According to r2SCAN shifted to the HSE06 gap, TlBiCr2O8 (P-3) has an onset of direct absorption at 1 per μm of 3.26 eV, a theoretical onset above band gap of 0.20 eV, an onset of direct absorption at 10 per μm of 3.35 eV, a direct absorption at 589 nm of 0.00 per μm and an efficiency of an ideal solar cell 0.5 μm thick by direct absorption of 2.3 %.
At the r2SCAN shifted to the HSE06 gap level, Na4SeO5 (P-1) shows an onset of direct absorption at 1 per μm of 4.27 eV, a theoretical onset above band gap of 0.89 eV, an onset of direct absorption at 10 per μm of 4.98 eV, a direct absorption at 589 nm of 0.00 per μm and an efficiency of an ideal solar cell 0.5 μm thick by direct absorption of 0.1 %.
At the r2SCAN shifted to the HSE06 gap level, Ruddlesden-Popper Ba2SnO4 (I4/mmm) shows an onset of direct absorption at 1 per μm of 4.76 eV, a theoretical onset above band gap of 0.38 eV, an onset of direct absorption at 10 per μm of 5.21 eV, a direct absorption at 589 nm of 0.00 per μm and an efficiency of an ideal solar cell 0.5 μm thick by direct absorption of 0.0 %.
According to r2SCAN shifted to the HSE06 gap, K2GaB5O10·4H2O (C2221) has an onset of direct absorption at 1 per μm of 7.23 eV, a theoretical onset above band gap of 0.54 eV, an onset of direct absorption at 10 per μm of 8.45 eV, a direct absorption at 589 nm of 0.00 per μm and an efficiency of an ideal solar cell 0.5 μm thick by direct absorption of 0.0 %.
At the r2SCAN+rVV10 shifted to the HSE06 gap level, MgK2RbBr5 (Immm) shows an onset of direct absorption at 1 per μm of 5.24 eV, a theoretical onset above band gap of 0.23 eV, an onset of direct absorption at 10 per μm of 6.13 eV, a direct absorption at 589 nm of 0.00 per μm and an efficiency of an ideal solar cell 0.5 μm thick by direct absorption of 0.0 %.
At the r2SCAN+rVV10 shifted to the HSE06 gap level, HfCu2Cs2Se4 (C222) shows an onset of direct absorption at 1 per μm of 3.05 eV, a theoretical onset above band gap of 0.36 eV, an onset of direct absorption at 10 per μm of 3.81 eV, a direct absorption at 589 nm of 0.00 per μm and an efficiency of an ideal solar cell 0.5 μm thick by direct absorption of 3.5 %.
According to r2SCAN shifted to the HSE06 gap, Sc2Ag2GeO6 (C2/m) has an onset of direct absorption at 1 per μm of 4.57 eV, a theoretical onset above band gap of 1.24 eV, an onset of direct absorption at 10 per μm of 5.11 eV, a direct absorption at 589 nm of 0.00 per μm and an efficiency of an ideal solar cell 0.5 μm thick by direct absorption of 0.1 %.
At the r2SCAN shifted to the HSE06 gap level, Mo6ZrRb8O24 (C2/m) shows an onset of direct absorption at 1 per μm of 5.48 eV, a theoretical onset above band gap of 0.01 eV, an onset of direct absorption at 10 per μm of 5.79 eV, a direct absorption at 589 nm of 0.00 per μm and an efficiency of an ideal solar cell 0.5 μm thick by direct absorption of 0.0 %.
At the r2SCAN shifted to the HSE06 gap level, CdPaTaO6 (P-31c) shows an onset of direct absorption at 1 per μm of 4.95 eV, a theoretical onset above band gap of 0.16 eV, an onset of direct absorption at 10 per μm of 5.32 eV, a direct absorption at 589 nm of 0.00 per μm and an efficiency of an ideal solar cell 0.5 μm thick by direct absorption of 0.0 %.
At the r2SCAN+rVV10 shifted to the HSE06 gap level, NpHCl5 (C2/c) shows an onset of direct absorption at 1 per μm of 3.35 eV, a theoretical onset above band gap of 0.24 eV, an onset of direct absorption at 10 per μm of 4.58 eV, a direct absorption at 589 nm of 0.00 per μm and an efficiency of an ideal solar cell 0.5 μm thick by direct absorption of 1.9 %.
At the r2SCAN+rVV10 shifted to the HSE06 gap level, C14H13NO4S (P21) shows an onset of direct absorption at 1 per μm of 4.61 eV, a theoretical onset above band gap of 0.27 eV, an onset of direct absorption at 10 per μm of 5.01 eV, a direct absorption at 589 nm of 0.00 per μm and an efficiency of an ideal solar cell 0.5 μm thick by direct absorption of 0.0 %.
At the r2SCAN+rVV10 shifted to the HSE06 gap level, C6H6AsBrO3 (P21/c) shows an onset of direct absorption at 1 per μm of 5.02 eV, a theoretical onset above band gap of 0.03 eV, an onset of direct absorption at 10 per μm of 5.12 eV, a direct absorption at 589 nm of 0.00 per μm and an efficiency of an ideal solar cell 0.5 μm thick by direct absorption of 0.0 %.
According to r2SCAN+rVV10 shifted to the HSE06 gap, Sr2RaS3 (P-3m1) has an onset of direct absorption at 1 per μm of 3.59 eV, a theoretical onset above band gap of 0.34 eV, an onset of direct absorption at 10 per μm of 3.82 eV, a direct absorption at 589 nm of 0.00 per μm and an efficiency of an ideal solar cell 0.5 μm thick by direct absorption of 0.8 %.
At the r2SCAN+U shifted to the HSE06 gap level, CrP2O7 (P-1) shows an onset of direct absorption at 1 per μm of 4.78 eV, a theoretical onset above band gap of 0.26 eV, an onset of direct absorption at 10 per μm of 5.56 eV, a direct absorption at 589 nm of 0.00 per μm and an efficiency of an ideal solar cell 0.5 μm thick by direct absorption of 0.0 %.
According to r2SCAN+rVV10 shifted to the HSE06 gap, ZnTlLiBr4 (P21/m) has an onset of direct absorption at 1 per μm of 4.87 eV, a theoretical onset above band gap of 0.20 eV, an onset of direct absorption at 10 per μm of 5.23 eV, a direct absorption at 589 nm of 0.00 per μm and an efficiency of an ideal solar cell 0.5 μm thick by direct absorption of 0.0 %.
According to r2SCAN+rVV10 shifted to the HSE06 gap, C16H16CaO5S (Cmc21) has an onset of direct absorption at 1 per μm of 5.12 eV, a theoretical onset above band gap of 0.15 eV, an onset of direct absorption at 10 per μm of 5.42 eV, a direct absorption at 589 nm of 0.00 per μm and an efficiency of an ideal solar cell 0.5 μm thick by direct absorption of 0.0 %.
According to r2SCAN+U shifted to the HSE06 gap, NiP2TeO8 (P-1) has an onset of direct absorption at 1 per μm of 5.01 eV, a theoretical onset above band gap of 0.19 eV, an onset of direct absorption at 10 per μm of 5.66 eV, a direct absorption at 589 nm of 0.00 per μm and an efficiency of an ideal solar cell 0.5 μm thick by direct absorption of 0.0 %.
At the r2SCAN+rVV10 shifted to the HSE06 gap level, NaCeSe2 (R-3m) shows an onset of direct absorption at 1 per μm of 3.01 eV, a theoretical onset above band gap of 0.19 eV, an onset of direct absorption at 10 per μm of 4.98 eV, a direct absorption at 589 nm of 0.00 per μm and an efficiency of an ideal solar cell 0.5 μm thick by direct absorption of 3.6 %.
According to r2SCAN+rVV10 shifted to the HSE06 gap, C11H10Br2O2 (P-1) has an onset of direct absorption at 1 per μm of 4.93 eV, a theoretical onset above band gap of 0.00 eV, an onset of direct absorption at 10 per μm of 4.97 eV, a direct absorption at 589 nm of 0.00 per μm and an efficiency of an ideal solar cell 0.5 μm thick by direct absorption of 0.0 %.
At the r2SCAN shifted to the HSE06 gap level, Ba3PrRhO6 (R-3c) (remark: 4f levels left out) shows an onset of direct absorption at 1 per μm of 3.64 eV, a theoretical onset above band gap of 0.09 eV, an onset of direct absorption at 10 per μm of 3.87 eV, a direct absorption at 589 nm of 0.00 per μm and an efficiency of an ideal solar cell 0.5 μm thick by direct absorption of 0.7 %.
According to r2SCAN shifted to the HSE06 gap, CuNaPO4 (P21/c) has an onset of direct absorption at 1 per μm of 3.84 eV, a theoretical onset above band gap of 0.10 eV, an onset of direct absorption at 10 per μm of 4.38 eV, a direct absorption at 589 nm of 0.00 per μm and an efficiency of an ideal solar cell 0.5 μm thick by direct absorption of 0.2 %.
According to r2SCAN shifted to the HSE06 gap, Li2ScNpF8 (C2) has an onset of direct absorption at 1 per μm of 3.57 eV, a theoretical onset above band gap of 0.03 eV, an onset of direct absorption at 10 per μm of 5.86 eV, a direct absorption at 589 nm of 0.00 per μm and an efficiency of an ideal solar cell 0.5 μm thick by direct absorption of 0.8 %.
At the r2SCAN+rVV10 shifted to the HSE06 gap level, C28H34N8O8S2 (P-1) shows an onset of direct absorption at 1 per μm of 3.32 eV, a theoretical onset above band gap of 0.02 eV, an onset of direct absorption at 10 per μm of 3.68 eV, a direct absorption at 589 nm of 0.00 per μm and an efficiency of an ideal solar cell 0.5 μm thick by direct absorption of 1.6 %.
At the r2SCAN shifted to the HSE06 gap + spin-orbit coupling level, CsBi2Br7 (P-1) shows an onset of direct absorption at 1 per μm of 2.93 eV, a theoretical onset above band gap of 0.07 eV, an onset of direct absorption at 10 per μm of 2.94 eV, a direct absorption at 589 nm of 0.00 per μm and an efficiency of an ideal solar cell 0.5 μm thick by direct absorption of 5.3 %.
At the r2SCAN shifted to the HSE06 gap level, Ga2Bi2Rb2O7 (P-3m1) shows an onset of direct absorption at 1 per μm of 4.68 eV, a theoretical onset above band gap of 0.14 eV, an onset of direct absorption at 10 per μm of 4.89 eV, a direct absorption at 589 nm of 0.00 per μm and an efficiency of an ideal solar cell 0.5 μm thick by direct absorption of 0.0 %.
At the r2SCAN+rVV10 shifted to the HSE06 gap level, C2H2BClF3N (P-1) shows an onset of direct absorption at 1 per μm of 6.34 eV, a theoretical onset above band gap of 0.08 eV, an onset of direct absorption at 10 per μm of 6.98 eV, a direct absorption at 589 nm of 0.00 per μm and an efficiency of an ideal solar cell 0.5 μm thick by direct absorption of 0.0 %.
According to r2SCAN shifted to the HSE06 gap, Ba2GaTaO6 (R-3m) has an onset of direct absorption at 1 per μm of 5.66 eV, a theoretical onset above band gap of 0.33 eV, an onset of direct absorption at 10 per μm of 6.03 eV, a direct absorption at 589 nm of 0.00 per μm and an efficiency of an ideal solar cell 0.5 μm thick by direct absorption of 0.0 %.
At the r2SCAN+rVV10 shifted to the HSE06 gap level, NbSnF7 (P21/m) shows an onset of direct absorption at 1 per μm of 4.48 eV, a theoretical onset above band gap of 0.06 eV, an onset of direct absorption at 10 per μm of 4.54 eV, a direct absorption at 589 nm of 0.00 per μm and an efficiency of an ideal solar cell 0.5 μm thick by direct absorption of 0.0 %.
According to r2SCAN shifted to the HSE06 gap, Cm(CN2)F (Cmcm) has an onset of direct absorption at 1 per μm of 4.55 eV, a theoretical onset above band gap of 0.45 eV, an onset of direct absorption at 10 per μm of 4.77 eV, a direct absorption at 589 nm of 0.00 per μm and an efficiency of an ideal solar cell 0.5 μm thick by direct absorption of 0.0 %.
According to r2SCAN shifted to the HSE06 gap, TlLi4SbO6 (C2) has an onset of direct absorption at 1 per μm of 4.25 eV, a theoretical onset above band gap of 0.60 eV, an onset of direct absorption at 10 per μm of 4.71 eV, a direct absorption at 589 nm of 0.00 per μm and an efficiency of an ideal solar cell 0.5 μm thick by direct absorption of 0.0 %.
At the r2SCAN+rVV10 shifted to the HSE06 gap level, aluminium monosulfide (AlS) (C2/m) shows an onset of direct absorption at 1 per μm of 3.82 eV, a theoretical onset above band gap of 1.21 eV, an onset of direct absorption at 10 per μm of 4.02 eV, a direct absorption at 589 nm of 0.00 per μm and an efficiency of an ideal solar cell 0.5 μm thick by direct absorption of 0.3 %.
At the r2SCAN+rVV10 shifted to the HSE06 gap level, Cd3GeBr8 (R-3m) shows an onset of direct absorption at 1 per μm of 4.14 eV, a theoretical onset above band gap of 0.99 eV, an onset of direct absorption at 10 per μm of 4.22 eV, a direct absorption at 589 nm of 0.00 per μm and an efficiency of an ideal solar cell 0.5 μm thick by direct absorption of 0.0 %.